Computed values

## near-interface Si dangling bond backed by three C, SiO$_{2}$ on 4H-SiC(11-20), 0.8 Å into the 4H-SiC from interface 1, total charge +1, reaction: Si-H + H in a bond of the channel → bare Si + H2
HSE06 results
remark: one path at one site in one model; the bonds that change differ from those named; the H2 is bound to the site; may include a change elsewhere in the stack; this method missed its lab check
barrier for the forward reaction: 1.07 eV
E$_{TS}$ − E$_{FS}$: 0.84 eV
energy of the final state relative to the initial state: 0.23 eV